Calculated properties

a-S-Sb-Ge-Ga (19 at.% Sb, 17 at.% Ge and 14 at.% Ga, balance S) | a learned potential | density 3.993 g/cm³ | number density 39.243 atoms/nm³ | mean coordination 2.963